Calculated properties

At the PBE+U level, the (001) surface of MnWO4 in P2/c (5.0 Å film) shows a largest local spin magnetic moment μ_spin of 4.463 Bohr magnetons.